Computed values

Crystal; Symmetry; System; Functional; Average volume per atom [Å^3/atom]
Ge5SiN8; #82; -1.5% isotropic strain within the (001) plane; MACE-MPA-0+D3(BJ) (machine-learned potential); 11